Computed values

At the PET-OMat-S (machine-learned potential) level, an antimony atom occupying an arsenic lattice site in rhombohedral AsAu3S3 (R3c) (1 in 4) shows a ΔE_sub of -0.38 eV.

According to PBEsol, a magnesium atom occupying a gallium lattice site (site 2 of 2) in hexagonal Ga2InN3 (P6_3mc) (1 in 12) has a ΔE_sub of 0.80 eV.

According to r²SCAN, an indium atom occupying an aluminum lattice site in gahnite (zinc aluminate) (1 in 8) has a ΔE_sub of 4.82 eV.

According to LAK, a phosphorus atom occupying a selenium lattice site (site 1 of 2) in monoclinic Cd3Se2Te (P2_1) (1 in 8) (remark: doubtful: it includes the strain energy of another functional's geometry) has a ΔE_sub of 2.28 eV.

According to MACE-MPA-0 (machine-learned potential), O substituting for N (site 4 of 4) in Hf2TiN3 (P2/m) (1 in 12) has a ΔE_sub of -1.63 eV.

According to PBEsol, a tin atom occupying an aluminum lattice site in 2H-aluminum phosphide (1 in 18) has a ΔE_sub of 1.86 eV.

According to optB86b-vdW, a bismuth atom occupying a tin lattice site in trigonal ordered Si0.5Ge0.375Sn0.125 (P3m1) (1 in 4) (remark: doubtful: it includes the strain energy of another functional's geometry) has a ΔE_sub of 0.92 eV.

According to PBEsol, a fluorine atom occupying an oxygen lattice site (site 2 of 3) in β-lithium phosphate (Pmn2_1) (1 in 16) has a ΔE_sub of 1.98 eV.

At the PBEsol level, a calcium atom occupying a lithium lattice site in orthorhombic CLi (Immm) (1 in 16) shows a ΔE_sub of 0.71 eV.

According to PBEsol, a germanium atom occupying an arsenic lattice site in hexagonal ordered KBeAs0.5P0.5 (P-6m2) (1 in 4) has a ΔE_sub of 1.91 eV.

According to r²SCAN, Pt substituting for Ni in CoNiSi4 (P4/mmm) (1 in 4) has a ΔE_sub of 0.19 eV.

At the PBEsol level, a phosphorus atom occupying a silicon lattice site (site 3 of 3) in orthorhombic barium disilicide (Pnma) (1 in 16) shows a ΔE_sub of -0.29 eV.

According to MACE-MPA-0 (machine-learned potential), Au substituting for Ni (site 2 of 3) in Ni3Cu3Al2 (P-4m2) (1 in 12) has a ΔE_sub of 0.56 eV.

According to r²SCAN, Cd substituting for Al in LaYAl2O6 (R32) (1 in 8) (remark: doubtful) has a ΔE_sub of 8.50 eV.

According to r²SCAN, a copper atom occupying a zinc lattice site (site 1 of 2) in trigonal MgO3Zn2 (P3m1) (1 in 8) has a ΔE_sub of 2.62 eV.

At the LDA level, Te substituting for S in lautite (CuAsS) (Pnma) (1 in 8) (remark: doubtful: it includes the strain energy of another functional's geometry) shows a ΔE_sub of 0.95 eV.

At the LDA level, Ge substituting for Al (4-fold site) in Al2NP (R3m) (1 in 14) (remark: doubtful: it includes the strain energy of another functional's geometry) shows a ΔE_sub of 1.46 eV.

At the PBEsol+D3(BJ) level, a silicon atom occupying a gallium lattice site in a sheet of gallium selenide (1 in 18) (remark: doubtful: it includes the strain energy of another functional's geometry) shows a ΔE_sub of 1.89 eV.

At the LDA level, a gallium atom occupying a molybdenum lattice site in tetragonal C2MoSi (P-4m2) (1 in 8) (remark: doubtful: it includes the strain energy of another functional's geometry) shows a ΔE_sub of -1.00 eV.

According to r²SCAN, Li substituting for Ge in GeSb2Te4 (R-3m) (1 in 4) has a ΔE_sub of -1.42 eV.

According to r²SCAN, O substituting for N in TaMoN (P4/nmm) (1 in 8) has a ΔE_sub of -0.85 eV.

At the PBE level, a tin atom occupying an antimony lattice site in monoclinic O5SbTa (Pm) (1 in 4) (remark: doubtful) shows a ΔE_sub of 0.59 eV.

At the PBEsol level, an aluminum atom occupying a carbon lattice site in tetragonal CGe5 (I-4m2) (1 in 5) shows a ΔE_sub of -2.90 eV.

At the SevenNet-l3i5 (machine-learned potential) level, a potassium atom occupying a barium lattice site in rhombohedral barium titanate (under -1% of biaxial strain in the (0001) plane, 1 in 7) shows a ΔE_sub of 3.83 eV.